| crystal | symmetry | case | experiment | theory | result |
|---|---|---|---|---|---|
| monoclinic SbNO | No. 9 | - | - | r2SCAN meta-GGA | crystal density 4.177 g/cm3; average distance from each atom to its closest neighbor 1.937 Å; unit-cell edge length a 7.788 Å; length of lattice vector b 7.843 Å; cell length c 5.260 Å; angle between the a and c axes of the conventional cell 131.3 ° |
| orthorhombic LaTi2PdRh | No. 42 | - | - | r2SCAN meta-GGA | crystal density 7.244 g/cm3; average distance from each atom to its closest neighbor 2.691 Å; average distance from Rh to its 5 nearest neighbors 2.547 Å; average distance from Pd to its 5 nearest neighbors 2.613 Å |
| triclinic Ta3NbN4O4 | No. 1 | - | - | r2SCAN meta-GGA | crystal density 9.794 g/cm3; average distance from each atom to its closest neighbor 2.019 Å; unit-cell edge length a 4.974 Å; length of lattice vector b 5.037 Å; cell length c 5.188 Å; average distance from Ta to its 7 nearest neighbors 2.091 Å |
| VMnAl2 | F-43m | -2% uniaxial strain along [110] | - | HSE06 hybrid DFT | crystal density 5.319 g/cm3; average distance from each atom to its closest neighbor 2.489 Å; minimum distance from V to its nearest neighbors 2.453 Å; d_max from V to its first coordination shell 2.611 Å; mean lateral strain ε_lat 0.979 % |
| Heusler TiCu2In | No. 225 | - | a = 6.222 Å (Cu2MnAl type) | GGA-PBEsol | crystal density 8.212 g/cm3; average distance from each atom to its closest neighbor 2.670 Å; unit-cell edge length a 6.166 Å; mean Ti-site bond distance (CN = 8) 2.670 Å |
| orthorhombic Al2S3 | No. 44 | - | Al2S3 (wurtzite, P63mc): density 2.55 g/cm³ | r2SCAN meta-GGA | crystal density 2.275 g/cm3; average distance from each atom to its closest neighbor 2.224 Å; unit-cell edge length a 3.670 Å; length of lattice vector b 11.14 Å; cell length c 5.360 Å; average S-site bond length (first coordination sphere) 2.267 Å |
| NiAs-type MgTe | - | - | MgTe (wurtzite, P63mc): density 3.86 g/cm³ (calculated density) | r2SCAN meta-GGA | crystal density 4.804 g/cm3; average distance from each atom to its closest neighbor 2.972 Å; unit-cell edge length a 4.206 Å; cell length c 6.856 Å; minimum pair distance r_min around Mg sites 2.972 Å |
| A15 Nb3Ge | - | uniaxial strain ε = -1.5% along [001] | unstrained Nb3Ge (β-W type, Pm-3n): density 8.47 g/cm³ (X-ray density) | r2SCAN meta-GGA | crystal density 8.595 g/cm3; average distance from each atom to its closest neighbor 2.614 Å; minimum distance from Nb to its nearest neighbors 2.530 Å; d_max from Nb to its first coordination shell 3.170 Å; mean lateral strain ε_lat 0.530 % |
| orthorhombic ordered Ga0.5In0.5N | No. 31 | - | - | r2SCAN meta-GGA | crystal density 6.587 g/cm3; average distance from each atom to its closest neighbor 1.996 Å; unit-cell edge length a 3.344 Å; length of lattice vector b 6.770 Å; cell length c 4.734 Å; mean Ga-site bond distance (CN = 4) 1.975 Å |
| monoclinic CuZnInSe3 | No. 8 | - | - | r2SCAN meta-GGA | crystal density 5.554 g/cm3; average distance from each atom to its closest neighbor 2.448 Å; unit-cell edge length a 13.51 Å; length of lattice vector b 4.090 Å; cell length c 5.745 Å; angle between the a and c axes of the conventional cell 115.1 ° |
| orthorhombic HfSnO4 | No. 65 | m/n superlattice, m = 1, n = 1 | - | r2SCAN meta-GGA | crystal density 8.128 g/cm3; average distance from each atom to its closest neighbor 2.071 Å; unit-cell edge length a 6.769 Å; length of lattice vector b 6.819 Å; cell length c 3.198 Å; average distance from Sn to its 6 nearest neighbors 2.074 Å |
| trigonal Hf2ZrS4Se2 | No. 156 | - | - | r²SCAN+D3(BJ) | crystal density 5.788 g/cm3; average distance from each atom to its closest neighbor 2.576 Å; unit-cell edge length a 3.682 Å; cell length c 17.94 Å; mean Zr-site bond distance (CN = 6) 2.616 Å |